Computed values

Ba7SbSe5 (Cmcm) | r²SCAN+rVV10 | net spin moment: 0.08 μ_B/atom
intermetallic LiTmSn (P63mc) | r²SCAN | real permittivity ε′ at 633 nm: 3.0 | imaginary part of the dielectric function at 633 nm: 27